First-principles data

HSE06 hybrid DFT predicts that Rh on Si's site in 4H-SiC [P63mc] (4H polytype, hexagonal (h) Si site, charge +1) (remark: from a small supercell, whose images affect the defect strongly) has a smallest eigenvalue of the on-site force-constant matrix of Rh of 21.0 eV/Å², an on-site force constant of Rh along the intermediate principal axis of 21.0 eV/Å² and an on-site force constant of Rh along the stiffest direction of 21.1 eV/Å².
DFT (PBEsol) predicts that a Rh_Ge center in Ge (q = -1) (remark: rough, as its electronic state depends on the k-points; the host's gap nearly or wholly closes in this functional; the force constants are rough; sensitive to a small gap between the defect's levels) has a smallest eigenvalue of the on-site force-constant matrix of Rh of 13.1 eV/Å², an on-site force constant of Rh along the intermediate principal axis of 13.3 eV/Å² and an on-site force constant of Rh along the stiffest direction of 19.0 eV/Å².